DFT results

Formula & Symmetry & System & Method & Result \\
\hline
Mg$_2$Pt$_3$Si & R-3m & neutral antisite platinum on the magnesium sublattice ($\mathrm{Pt_{Mg}}$), 24 atoms per supercell & vdW-DF3-opt2 & DOS near E$_F$ (about ±0.4 eV) 0.282 states/eV per atom \\
CuSn$_2$SeS$_3$ & R-3m & neutral antisite tin on the sulfur sublattice ($\mathrm{Sn_{S}}$), 28 atoms per supercell & r²SCAN+D3(BJ)-ATM & DOS near E$_F$ (about ±0.4 eV) 0.256 states/eV per atom \\
ordered Ba$_{0.75}$Sr$_{0.25}$Ir & Pm & - & DFT-PBEsol & DOS near E$_F$ (about ±0.4 eV) 0.574 states/eV per atom; ΔE$_{mix}$ vs. Pnma BaIr and Pnma SrIr 3.026 meV/atom \\
Mg2PtAg2Pd & Pm & - & AM05 & DOS near E$_F$ (about ±0.4 eV) 0.304 states/eV per atom \\
Ca2PtGe3 & P6/mmm & Ba substituting for Ca (next to 8 Ge and 4 Pt), 1 in 8 & r²SCAN+SOC & DOS near E$_F$ (about ±0.4 eV) 0.270 states/eV per atom \\
Ba6O5F & C2/m & N substituting for O (site 3 of 3), 1 in 15 & DFT-HSE06 & DOS near E$_F$ (about ±0.4 eV) 0.144 states/eV per atom \\
TaNb$_2$C$_2$ & R-3m & - & HISS & DOS near E$_F$ (about ±0.4 eV) 0.285 states/eV per atom \\
A15 Mo$_3$Al & - & indium replacing aluminum ($\mathrm{In_{Al}}$), on 1 of 8 sublattice sites & DFT-PBEsol & DOS near E$_F$ (about ±0.4 eV) 0.447 states/eV per atom \\
Sc$_5$Sb$_4$Se & Immm & - & DFT-HSE06 & DOS near E$_F$ (about ±0.4 eV) 0.227 states/eV per atom \\
Ba$_2$HfFeO$_6$ & Fm-3m & chlorine replacing oxygen ($\mathrm{Cl_{O}}$), on 1 of 18 sublattice sites & DFT-PBEsol & DOS near E$_F$ (about ±0.4 eV) 0.307 states/eV per atom; spin polarisation near the Fermi level -78.52 %; net spin magnetic moment per cell 11.03 μB; highest spin magnetic moment among all atomic sites 2.801 μB \\
MgScAu4Al2 & R-3m & neutral Mg vacancy, 32-atom cell & DFT-PBEsol & DOS near E$_F$ (about ±0.4 eV) 0.388 states/eV per atom \\
Y3Zn2Al7 & R-3m & neutral Zn-on-Al antisite (6-fold site), 48-atom cell & HSE12s & DOS near E$_F$ (about ±0.4 eV) 0.276 states/eV per atom \\
rocksalt gallium(II) telluride & - & - & MS-B86bl & DOS near E$_F$ (about ±0.4 eV) 0.379 states/eV per atom \\
TbAl$_2$ (terbium dialuminide) & I4$_1$/amd & - & DFT-PBEsol & DOS near E$_F$ (about ±0.4 eV) 2.385 states/eV per atom; spin polarisation near the Fermi level -78.18 %; highest spin magnetic moment among all atomic sites 5.854 μB \\
Ti4FeZn & P4/mmm & - & TM & DOS near E$_F$ (about ±0.4 eV) 0.810 states/eV per atom \\
La$_6$Sb$_5$Se & C2/m & yttrium replacing lanthanum ($\mathrm{Y_{La}}$) (site 1 of 2), on 1 of 18 sublattice sites & DFT (LDA) & DOS near E$_F$ (about ±0.4 eV) 0.244 states/eV per atom \\